Computed values

Compound & Space group & System & Theory & Remark & Result \\
\hline
A15 Nb$_{3}$Si & Pm$\bar{3}$n, cubic & uniaxially strained by +2.4% along [001] & PBEsol & - & DOS near E$_{F}$ (about ±0.2 eV) 1.244 states/eV per atom; uniaxial stress (tension positive) 5.320 GPa \\
CuNiO$_{2}$ & R$\bar{3}$m, rhombohedral & - & vdW-DF-C09 & - & DOS near E$_{F}$ (about ±0.2 eV) 0.557 states/eV per atom; average v$_{F}$ 2.162 10⁵ m/s; spin polarisation in the vicinity of the Fermi level 78.71 %; maximum site-projected spin moment 0.758 μB \\
FePt$_{4}$Zn & P4/mmm, tetragonal & -4.5% biaxial strain parallel to (001) & PBEsol & - & DOS near E$_{F}$ (about ±0.2 eV) 0.629 states/eV per atom; spin polarisation in the vicinity of the Fermi level -11.14 %; maximum site-projected spin moment 2.829 μB; magnetocrystalline anisotropy energy (positive for an easy axis) 0.795 meV/atom; magnetocrystalline anisotropy energy density (positive for an easy axis) 9.368 MJ/m³; m$_{L}$ (most magnetic element) 0.068 μB \\
WCo$_{4}$Ti$_{5}$ & P4/mmm, tetragonal & - & PBEsol & - & DOS near E$_{F}$ (about ±0.2 eV) 1.040 states/eV per atom \\
MgPt$_{5}$Sn & P4/mmm, tetragonal & - & rVV10 & - & DOS near E$_{F}$ (about ±0.2 eV) 0.720 states/eV per atom; G$_{VRH}$ 60.29 GPa; Young's modulus (Voigt–Reuss–Hill average) 160.1 GPa; single-crystal elastic constant C11 215.9 GPa; single-crystal elastic constant C12 134.2 GPa; single-crystal elastic constant C13 121.6 GPa \\
Sc$_{2}$Ni$_{2}$Zn & Immm, orthorhombic & under an applied pressure of 4 GPa & r²SCAN & - & DOS near E$_{F}$ (about ±0.2 eV) 0.581 states/eV per atom \\
Pt$_{2}$Si$_{3}$ & P6$_{3}$/mmc, hexagonal & under an applied pressure of 8 GPa & r²SCAN & - & DOS near E$_{F}$ (about ±0.2 eV) 0.234 states/eV per atom \\
AgCu$_{2}$TiSe$_{4}$ & I$\bar{4}$2m, tetragonal & - & r²SCAN & - & DOS near E$_{F}$ (about ±0.2 eV) 0.796 states/eV per atom \\
V$_{5}$Al & C2/m, monoclinic & - & r²SCAN & - & DOS near E$_{F}$ (about ±0.2 eV) 1.206 states/eV per atom; G$_{VRH}$ 48.37 GPa; Young's modulus (Voigt–Reuss–Hill average) 132.8 GPa; Poisson's ratio (Hill) 0.373; v$_{L}$ (polycrystal) 6.458 km s⁻¹; v$_{t}$ (polycrystal) 2.906 km s⁻¹ \\
MgNi$_{2}$Al & P4/mmm, tetragonal & - & PBEsol & - & DOS near E$_{F}$ (about ±0.2 eV) 0.515 states/eV per atom; average v$_{F}$ 4.845 10⁵ m/s; G$_{VRH}$ 53.14 GPa; Young's modulus (Voigt–Reuss–Hill average) 139.2 GPa; single-crystal elastic constant C11 164.4 GPa; single-crystal elastic constant C12 98.77 GPa \\
Cs$_{2}$Lu$_{2}$Bi$_{2}$S & I4/mmm, tetragonal & - & r²SCAN & - & DOS near E$_{F}$ (about ±0.2 eV) 0.242 states/eV per atom \\
A15 V3Sn & Pm-3n & - & rev-vdW-DF2 & doubtful: the average over energy may be far from the value at the Fermi level itself, and can even change the other way & DOS near E$_{F}$ (about ±0.2 eV) 1.648 states/eV per atom \\